Simulation summary

La4CoPd3 (Pmm2)
functional: r2SCAN
net spin moment: 0.0 μ_B/atom

Rb2GdInO4 (P-3m1)
functional: r2SCAN
net spin moment: 0.0 μ_B/atom

LuU2N2Se3 (I4/mmm)
functional: r2SCAN
net spin moment: 0.0 μ_B/atom

Fe4SnSb12 (Im-3)
functional: r2SCAN
net spin moment: 0.0 μ_B/atom

Sr3Ti5O12 (C2/c)
functional: r²SCAN+U
net spin moment: 0.0 μ_B/atom

PuTaO6 (C2/m)
functional: r2SCAN
net spin moment: 0.0 μ_B/atom

La4FeIn (Immm)
functional: r2SCAN
net spin moment: 0.0 μ_B/atom

CaY2Co4Ga2 (C2/m)
functional: r2SCAN
net spin moment: 0.6 μ_B/atom

Ce3ThU2N6 (C2/m)
functional: r2SCAN
net spin moment: 0.0 μ_B/atom

FrPuSbO6 (C2/m)
functional: r2SCAN
net spin moment: 0.2 μ_B/atom

Ce5Ru3Al2 (R3)
functional: r2SCAN
net spin moment: 0.5 μ_B/atom

Cs2AgF6 (I4/mmm)
functional: r2SCAN
net spin moment: 0.0 μ_B/atom

Hf3ZrFe4 (P4/mmm)
functional: r2SCAN
net spin moment: 0.0 μ_B/atom

C10H8CoN14 (C2/c)
functional: r²SCAN+rVV10
net spin moment: 0.0 μ_B/atom

RhV2S4 (C2/m)
functional: r2SCAN
net spin moment: 0.0 μ_B/atom

Ti2V2Ga3 (Cmmm)
functional: r2SCAN
net spin moment: 0.0 μ_B/atom

Tl2BaPuBr8 (P2/m)
functional: r²SCAN+rVV10
net spin moment: 0.0 μ_B/atom

Sc12IrIn3 (P4/mmm)
functional: r2SCAN
net spin moment: 0.2 μ_B/atom

Mn6FeZnN2 (P4/mmm)
functional: r2SCAN
net spin moment: 0.0 μ_B/atom

YFe4Zn (F-43m)
functional: r2SCAN
net spin moment: 1.5 μ_B/atom

NiCo2Se6 (C2/m)
functional: r²SCAN+rVV10
net spin moment: 0.0 μ_B/atom

CeInTe2 (R-3m)
functional: r²SCAN+rVV10
net spin moment: 0.0 μ_B/atom

NpTi2O6 (C2/m)
functional: r²SCAN+U
net spin moment: 0.3 μ_B/atom

trimanganese carbide (Mn3C) (Pnma)
functional: r2SCAN
net spin moment: 0.7 μ_B/atom